ordered BaZr$_{0.5}$Ti$_{0.5}$O$_3$ (space group Fm$\bar{3}$m, no. 225) / LDA / G$_H$ 113.3 GPa / Young's modulus (Voigt–Reuss–Hill average) 282.4 GPa / mixing enthalpy with respect to Pm$\bar{3}$m BaZrO$_3$ and Pm$\bar{3}$m BaTiO$_3$ -3.819 meV/atom / Poisson's ratio ν$_H$ in the Hill approximation 0.246 / longitudinal wave speed c$_L$ in a polycrystal 7.238 km s⁻¹ / v$_t$ (polycrystal) 4.201 km s⁻¹
Nb$_6$AsP$_5$ (space group Imm2, no. 44) / PET-OMAD-S (machine-learned potential) / G$_H$ 90.63 GPa / Young's modulus (Voigt–Reuss–Hill average) 231.6 GPa / Poisson's ratio ν$_H$ in the Hill approximation 0.278 / longitudinal wave speed c$_L$ in a polycrystal 6.545 km s⁻¹ / v$_t$ (polycrystal) 3.631 km s⁻¹ / elastic-constant Debye temperature T$_D$ 479.4 K
ordered Hf$_{0.5}$Ti$_{0.5}$TaO$_4$ (space group I4/mmm, no. 139) / MACE-MPA-0 (machine-learned potential) / G$_H$ 74.00 GPa / Young's modulus (Voigt–Reuss–Hill average) 202.8 GPa / highest Γ-point phonon frequency of the simulation cell 664.7 cm-1
W4SeTe7 (space group Pm) / rVV10 / G$_H$ 29.05 GPa / Young's modulus (Voigt–Reuss–Hill average) 70.64 GPa / Poisson's ratio ν$_H$ in the Hill approximation 0.216
ZrSn3Se3S5 (space group P1) / PET-MAD-S 1.6+D3(BJ) (machine-learned potential) / G$_H$ 20.11 GPa / Young's modulus (Voigt–Reuss–Hill average) 50.85 GPa / highest Γ-point phonon frequency of the simulation cell 336.8 cm-1 / mixing enthalpy with respect to P$\bar{3}$m1 ZrSn$_3$Se$_8$ and P$\bar{3}$m1 ZrSn$_3$S$_8$ 5.724 meV/atom / Poisson's ratio ν$_H$ in the Hill approximation 0.264
ordered Hf$_{1.5}$Zr$_{0.5}$VRe$_3$ (space group P3m1, no. 156) / SevenNet-l3i5 (machine-learned potential) / G$_H$ 10.04 GPa / Young's modulus (Voigt–Reuss–Hill average) 29.70 GPa / highest Γ-point phonon frequency of the simulation cell 328.7 cm-1 / mixing enthalpy with respect to P63/mmc Hf$_2$VRe$_3$ and P63/mmc Zr$_2$VRe$_3$ -0.393 meV/atom / Poisson's ratio ν$_H$ in the Hill approximation 0.479
ZnIn3Se3S (space group Pm-3m) / PET-OMat-S (machine-learned potential) / G$_H$ 21.70 GPa / Young's modulus (Voigt–Reuss–Hill average) 56.86 GPa / single-crystal elastic constant C11 78.93 GPa / single-crystal elastic constant C12 35.48 GPa / single-crystal elastic constant C44 21.68 GPa / highest Γ-point phonon frequency of the simulation cell 158.6 cm-1
ordered PbTe$_{0.25}$S$_{0.75}$ (space group Pm$\bar{3}$m, no. 221) / PBE / G$_H$ 27.02 GPa / Young's modulus (Voigt–Reuss–Hill average) 68.20 GPa / Poisson's ratio ν$_H$ in the Hill approximation 0.262 / longitudinal wave speed c$_L$ in a polycrystal 3.362 km s⁻¹ / v$_t$ (polycrystal) 1.910 km s⁻¹ / elastic-constant Debye temperature T$_D$ 204.6 K
double perovskite Ba$_2$MgWO$_6$ (space group Fm$\bar{3}$m, no. 225) / BLYP / G$_H$ 65.40 GPa / Young's modulus (Voigt–Reuss–Hill average) 164.6 GPa / single-crystal elastic constant C11 170.0 GPa / single-crystal elastic constant C12 85.42 GPa / single-crystal elastic constant C44 87.59 GPa
HfTaNbC3 (space group I4mm) / MACE-MPA-0 (machine-learned potential) / G$_H$ 212.7 GPa / Young's modulus (Voigt–Reuss–Hill average) 523.3 GPa / single-crystal elastic constant C11 601.6 GPa / single-crystal elastic constant C12 225.1 GPa / single-crystal elastic constant C13 145.6 GPa / single-crystal elastic constant C33 673.7 GPa
triclinic Li4H4SeSO10 (space group P1, triclinic) / MACE-MPA-0 (machine-learned potential) / G$_H$ 17.76 GPa / Young's modulus (Voigt–Reuss–Hill average) 45.00 GPa / highest Γ-point phonon frequency of the simulation cell 3538 cm-1 / mixing enthalpy with respect to P21 Li$_2$H$_2$SeO$_5$ and P21 Li$_2$H$_2$SO$_5$ 0.552 meV/atom / Poisson's ratio ν$_H$ in the Hill approximation 0.266 / longitudinal wave speed c$_L$ in a polycrystal 5.065 km s⁻¹
CaLaSn (space group P6$_3$/mmc, no. 194) / PET-MAD-S 1.6 (machine-learned potential) / G$_H$ 28.51 GPa / Young's modulus (Voigt–Reuss–Hill average) 70.71 GPa / single-crystal elastic constant C11 83.88 GPa / single-crystal elastic constant C12 30.70 GPa / single-crystal elastic constant C13 29.57 GPa / single-crystal elastic constant C33 64.35 GPa